DFT results

Q: What does HISS+SOC give for the (100) surface of LaCoN3 (space group P-1) (16.2 Å film) (remark: doubtful: it includes the strain energy of another functional's geometry)?
A: The surface energy is 0.6 J/m2.

Task: estimate the PET-OMat-S (machine-learned potential) result for the (010) surface of PdCrO₄ (space group Cmmm) (9.5 Å slab).
Answer: surface energy 1.0 J/m2

Task: estimate the PET-OMat-S+D3(BJ) (machine-learned potential) result for the (112̄0) surface of LiMgH₃ (space group R3̄) (5.0 Å slab).
Answer: surface energy 0.8 J/m2

Q: What does hybrid DFT (HSE06) give for the (001) surface of Ta₅Sb₄ (space group I4/m) (3.5 Å slab) (remark: doubtful: it includes the strain energy of another functional's geometry)?
A: The surface energy is 1.7 J/m2.

Q: What does DFT-LDA give for the (100) surface of SrNiSi₃ (space group I4mm) (12.4 Å slab) (remark: doubtful: it includes the strain energy of another functional's geometry)?
A: The surface energy is 1.1 J/m2.

Task: estimate the r2SCAN+SOC result for the (110) surface of Zr₂AuAg (space group P4mm) (7.4 Å slab).
Answer: surface energy 1.6 J/m2

Q: What does DFT (PBEsol) give for the (110) surface of ZrTi₂C₃ (space group I4/mmm) (6.7 Å slab)?
A: The surface energy is 1.7 J/m2.

Task: estimate the DFT (r2SCAN) result for the (100) surface of CaAg₂GeS₄ (space group I222) (16.9 Å slab).
Answer: surface energy 0.3 J/m2

Task: estimate the SCAN+rVV10 result for the (001) surface of CaGeO₃ perovskite (space group Pnma) (10.5 Å slab) (remark: doubtful: it includes the strain energy of another functional's geometry).
Answer: surface energy 1.5 J/m2

Q: What does r2SCAN+SOC give for the (100) surface of NbW₄ (space group C2/m) (13.0 Å slab) (remark: doubtful: it includes the strain energy of another functional's geometry)?
A: The surface energy is 3.8 J/m2.

Task: estimate the hybrid DFT (HSE06) result for the (010) surface of LaAu₃Al₃ (space group Pmmn) (10.6 Å slab) (remark: doubtful: it includes the strain energy of another functional's geometry).
Answer: surface energy 1.3 J/m2

Q: What does DFT (r2SCAN) give for the (100) surface of Cs₂Rb₂OAt₂ (space group I4/mmm) (5.7 Å slab)?
A: The surface energy is 0.2 J/m2.